When HfU2Na2S6 (No. 12) is calculated with r2SCAN meta-GGA, the electrons per atom (filled shells, U 6d) is 2.1, the electrons per atom (filled shells, U 5f) is 3.1, the band centre from the Fermi level (filled shells, U 5f) is -0.72 eV, the electrons per atom (filled shells, Hf 5d) is 2.6, the electrons per atom (filled shells, S 3p) is 4.7 and the band centre from the Fermi level (filled shells, S 3p) is -3.99 eV.
When LiIrCdH6 (F-43m) is calculated with r2SCAN meta-GGA, the electrons per atom (filled shells, Ir 5d) is 8.2, the band centre from the valence band top (filled shells, Ir 5d) is -1.81 eV, the electrons per atom (filled shells, Cd 4d) is 10, the band centre from the valence band top (filled shells, Cd 4d) is -7.06 eV, the electrons per atom (filled shells, H 1s) is 1.3 and the band centre from the valence band top (filled shells, H 1s) is -2.97 eV.
We ran r2SCAN meta-GGA on CuRhNi2 (No. 139) and found that its electrons per atom (filled shells, Ni 3d) is 8.8, its band centre from the Fermi level (filled shells, Ni 3d) is -2.07 eV, its electrons per atom (filled shells, Rh 4d) is 8.4, its band centre from the Fermi level (filled shells, Rh 4d) is -2.99 eV, its electrons per atom (filled shells, Cu 3d) is 9.7 and its band centre from the Fermi level (filled shells, Cu 3d) is -3.04 eV.
We ran r²SCAN+U on Nb2MnCa2O8 (No. 15) and found that its electrons per atom (filled shells, Mn 3d) is 5.1, its band centre from the valence band top (filled shells, Mn 3d) is -2.29 eV, its electrons per atom (filled shells, Nb 4d) is 2.5, its band centre from the valence band top (filled shells, Nb 4d) is -4.49 eV, its electrons per atom (filled shells, O 2p) is 5.0 and its band centre from the valence band top (filled shells, O 2p) is -3.13 eV.
When CoNpF6 (R-3m) is calculated with r²SCAN+U, the electrons per atom (filled shells, Co 3d) is 7.1, the band centre from the valence band top (filled shells, Co 3d) is -2.03 eV, the electrons per atom (filled shells, Np 6d) is 1.1, the band centre from the valence band top (filled shells, Np 6d) is -4.40 eV, the electrons per atom (filled shells, Np 5f) is 3.6 and the band centre from the valence band top (filled shells, Np 5f) is -0.81 eV.
We ran r2SCAN meta-GGA on InScCu2O4 (No. 164) and found that its electrons per atom (filled shells, In 5p) is 0.7, its band centre from the valence band top (filled shells, In 5p) is -4.88 eV, its electrons per atom (filled shells, O 2p) is 5.0 and its band centre from the valence band top (filled shells, O 2p) is -4.27 eV.
When C17H19IN2O (No. 2) is calculated with r²SCAN+rVV10, the electrons per atom (filled shells, N 2p) is 3.1, the band centre from the valence band top (filled shells, N 2p) is -4.64 eV, the electrons per atom (filled shells, I 5p) is 4.9 and the band centre from the valence band top (filled shells, I 5p) is -2.28 eV.
We ran r2SCAN meta-GGA on V2KSbO8 (No. 62) and found that its electrons per atom (filled shells, Sb 5p) is 1.0, its band centre from the valence band top (filled shells, Sb 5p) is -4.82 eV, its electrons per atom (filled shells, O 2p) is 4.9 and its band centre from the valence band top (filled shells, O 2p) is -1.95 eV.
We ran r2SCAN meta-GGA on In2Sc3 (No. 166) and found that its electrons per atom (filled shells, Sc 3d) is 1.8, its band centre from the Fermi level (filled shells, Sc 3d) is -1.31 eV, its electrons per atom (filled shells, In 5s) is 1.2, its band centre from the Fermi level (filled shells, In 5s) is -5.87 eV, its electrons per atom (filled shells, In 5p) is 2.6 and its band centre from the Fermi level (filled shells, In 5p) is -2.26 eV.
We ran r2SCAN meta-GGA on La12GeSi5 (Immm) and found that its electrons per atom (filled shells, La 5d) is 2.2, its band centre from the Fermi level (filled shells, La 5d) is -1.46 eV, its electrons per atom (filled shells, La 4f) is 0.1, its band centre from the Fermi level (filled shells, La 4f) is -1.20 eV, its electrons per atom (filled shells, Ge 4s) is 1.5 and its band centre from the Fermi level (filled shells, Ge 4s) is -7.81 eV.
We ran r2SCAN meta-GGA on WZrBaN4 (No. 11) and found that its electrons per atom (filled shells, N 2p) is 4.2 and its band centre from the valence band top (filled shells, N 2p) is -2.35 eV.
When C7H2F5NO (No. 14) is calculated with r²SCAN+rVV10, the electrons per atom (filled shells, N 2p) is 4.1, the band centre from the valence band top (filled shells, N 2p) is -4.93 eV, the electrons per atom (filled shells, F 2p) is 5.3 and the band centre from the valence band top (filled shells, F 2p) is -5.98 eV.
When CrFeTe4 (No. 10) is calculated with r²SCAN+rVV10, the electrons per atom (filled shells, Fe 3d) is 6.7, the band centre from the Fermi level (filled shells, Fe 3d) is -2.94 eV, the electrons per atom (filled shells, Cr 3d) is 4.9, the band centre from the Fermi level (filled shells, Cr 3d) is -2.11 eV, the electrons per atom (filled shells, Te 5s) is 1.9 and the band centre from the Fermi level (filled shells, Te 5s) is -11.28 eV.
We ran r2SCAN meta-GGA on OsYbB2 (No. 62) and found that its electrons per atom (filled shells, B 2p) is 2.4 and its band centre from the Fermi level (filled shells, B 2p) is -4.45 eV.
When SnAl3La2 (No. 25) is calculated with r2SCAN meta-GGA, the electrons per atom (filled shells, Sn 5s) is 1.2, the band centre from the Fermi level (filled shells, Sn 5s) is -8.12 eV, the electrons per atom (filled shells, Sn 5p) is 2.9 and the band centre from the Fermi level (filled shells, Sn 5p) is -2.66 eV.
We ran r2SCAN meta-GGA on PuAuBaS3 (No. 63) and found that its electrons per atom (filled shells, Ba 5p) is 6.0, its band centre from the valence band top (filled shells, Ba 5p) is -13.79 eV, its electrons per atom (filled shells, Au 5d) is 9.5, its band centre from the valence band top (filled shells, Au 5d) is -4.71 eV, its electrons per atom (filled shells, Pu 6d) is 2.2 and its electrons per atom (filled shells, Pu 5f) is 5.4.
We ran r²SCAN+rVV10 on CsAlN4H8 (No. 85) and found that its electrons per atom (filled shells, H 1s) is 0.4 and its band centre from the valence band top (filled shells, H 1s) is -5.92 eV.
When Zn2Ag5Mg5 (No. 166) is calculated with r2SCAN meta-GGA, the electrons per atom (filled shells, Ag 4d) is 9.9, the band centre from the Fermi level (filled shells, Ag 4d) is -5.39 eV, the electrons per atom (filled shells, Zn 3d) is 10 and the band centre from the Fermi level (filled shells, Zn 3d) is -7.58 eV.
When Ru3ScC (No. 221) is calculated with r2SCAN meta-GGA, the electrons per atom (filled shells, Sc 3d) is 1.7, the band centre from the Fermi level (filled shells, Sc 3d) is -1.97 eV, the electrons per atom (filled shells, Ru 4d) is 7.1, the band centre from the Fermi level (filled shells, Ru 4d) is -2.33 eV, the electrons per atom (filled shells, C 2p) is 3.2 and the band centre from the Fermi level (filled shells, C 2p) is -5.42 eV.
When CuCa2O3 (No. 71) is calculated with r2SCAN meta-GGA, the electrons per atom (filled shells, Cu 3d) is 9.3, the band centre from the valence band top (filled shells, Cu 3d) is -3.13 eV, the electrons per atom (filled shells, O 2p) is 5.3 and the band centre from the valence band top (filled shells, O 2p) is -3.10 eV.
We ran r²SCAN+rVV10 on Hg2As3Cl (No. 15) and found that its electrons per atom (filled shells, Hg 5d) is 9.9, its band centre from the valence band top (filled shells, Hg 5d) is -6.50 eV, its electrons per atom (filled shells, As 4s) is 1.8, its band centre from the valence band top (filled shells, As 4s) is -10.57 eV, its electrons per atom (filled shells, As 4p) is 3.5 and its electrons per atom (filled shells, Cl 3p) is 5.7.
When RhEuF6 (No. 2) is calculated with r2SCAN meta-GGA, the electrons per atom (filled shells, Eu 5d) is 0.8, the band centre from the valence band top (filled shells, Eu 5d) is -4.77 eV, the electrons per atom (filled shells, Eu 4f) is 6.2, the band centre from the valence band top (filled shells, Eu 4f) is -1.15 eV, the electrons per atom (filled shells, Rh 4d) is 7.0 and the band centre from the valence band top (filled shells, Rh 4d) is -2.12 eV.
We ran r2SCAN meta-GGA on BiIrZr (No. 216) and found that its electrons per atom (filled shells, Zr 4d) is 3.0, its band centre from the valence band top (filled shells, Zr 4d) is -2.10 eV, its electrons per atom (filled shells, Ir 5d) is 8.1, its band centre from the valence band top (filled shells, Ir 5d) is -2.64 eV, its electrons per atom (filled shells, Bi 6s) is 1.6 and its band centre from the valence band top (filled shells, Bi 6s) is -11.52 eV.
We ran r2SCAN meta-GGA on K4AuBi (C2/c) and found that its electrons per atom (filled shells, Bi 6p) is 4.6 and its band centre from the valence band top (filled shells, Bi 6p) is -0.46 eV.